Simulation summary

- LiAlW2O8 (P2, monoclinic): PET-OMAD-S (machine-learned potential) VRH shear modulus G 63.86 GPa, aggregate Young's modulus Y (VRH) 166.6 GPa, polycrystalline Poisson's ratio ν (Hill average) 0.304, polycrystalline longitudinal sound velocity 5.637 km s⁻¹, polycrystalline shear wave velocity 2.990 km s⁻¹, Debye temperature (elastic) 457.8 K